Calculated properties

hexagonal Co2Ge (space group P63/mmc) / GGA-PBE / average volume per atom: 11.5 Å³/atom
BiAsSe2Te (space group R3m) / PBE0@PBE / calculated energy band gap: 1.23 eV